DFT results

formula; symmetry; system; functional; remark; result
1T-Te₂Zr; P3̄m1, no. 164; uniaxial strain ε = +1% along [112̄0]; r2SCAN+D3(BJ); -; average strain perpendicular to the loading direction -0.220 %
rhombohedral Cd₂Ti₃; R3̄m, no. 166; -; PET-OMat-S (machine-learned potential); without LO-TO splitting; top zone-centre optical mode 206 cm^-1